Computed values

[HSE06 hybrid DFT] MgHfPtZn in F-43m, under biaxial strain of -0.75% in the (001) plane: computed E_g = 0.00 eV